DFT-HSE06 predicts that C12H12N2Te2 (P-1) has a calculated direct gap Eg^dir of 2.14 eV, a calculated band-gap energy (incl. SOC) of 2.12 eV and a calculated SOC-corrected minimum direct gap of 2.12 eV.
DFT-HSE06 gives Ba14Sn3As12 (R3) a calculated direct gap Eg^dir of 1.56 eV, a calculated band-gap energy (incl. SOC) of 1.49 eV and a calculated SOC-corrected minimum direct gap of 1.53 eV.
DFT-HSE06 predicts that BaZrSi2O7 (No. 5) has a calculated direct gap Eg^dir of 6.28 eV and a calculated band-gap energy (incl. SOC) of 6.07 eV.
DFT-HSE06 predicts that C4H12CuN2O4 (P21/c) has a calculated direct gap Eg^dir of 4.73 eV.
DFT-HSE06 gives WO2IBr (No. 9) a calculated direct gap Eg^dir of 1.03 eV, a calculated band-gap energy (incl. SOC) of 0.84 eV and a calculated SOC-corrected minimum direct gap of 0.84 eV.
DFT-HSE06 gives LiNbO3 (No. 38) a calculated direct gap Eg^dir of 3.96 eV and a calculated band-gap energy (incl. SOC) of 3.49 eV. In the lab, LiNbO3 (R3c) shows a smallest direct gap of 4.3 eV (single crystal, 298 K, direct transition). In the lab, LiNbO3 (trigonal, R3c) shows a band gap of 4.0 eV.
DFT-HSE06 predicts that C13H9FN2O4 (P21) has a calculated direct gap Eg^dir of 4.13 eV and a calculated band-gap energy (incl. SOC) of 4.13 eV.
DFT-HSE06 predicts that CrOF (No. 14) has a calculated direct gap Eg^dir of 4.07 eV.
DFT-r2SCAN predicts that CuMnOSe (P4/nmm) has a calculated direct gap Eg^dir of 0.06 eV.
r2SCAN+rVV10 gives KSe3 (No. 5) a calculated direct gap Eg^dir of 0.70 eV.
DFT-HSE06 predicts that Ba4PdTaO8 (Cmmm) has a calculated direct gap Eg^dir of 2.56 eV.
DFT-HSE06 predicts that Li2CoP2O7 (No. 15) has a calculated direct gap Eg^dir of 4.76 eV.
DFT-HSE06 gives Li2GeWO6 (No. 146) a calculated direct gap Eg^dir of 4.36 eV, a calculated band-gap energy (incl. SOC) of 4.27 eV and a calculated SOC-corrected minimum direct gap of 4.29 eV.
GW (G0W0 from r2SCAN) gives orthorhombic Bi2Se3 (Pnma) a calculated direct gap Eg^dir of 1.57 eV, a renormalisation factor Z at the valence-band maximum of 0.75, a QP weight at the CBM of 0.78, a calculated band-gap energy (incl. SOC) of 1.07 eV and a calculated SOC-corrected minimum direct gap of 1.07 eV. Experiment gives Bi2Se3 (R-3m) a band gap of 0.3 eV (298 K). Experiment gives Bi2Se3 (tetradymite, R-3m) a band gap of 0.27 eV (298 K).
r2SCAN+U predicts that Na2AlCrF8 (Cmmm) has a calculated direct gap Eg^dir of 3.41 eV.
DFT-r2SCAN gives AgZnIrF6 (No. 163) a calculated direct gap Eg^dir of 2.04 eV and a calculated band-gap energy (incl. SOC) of 1.73 eV.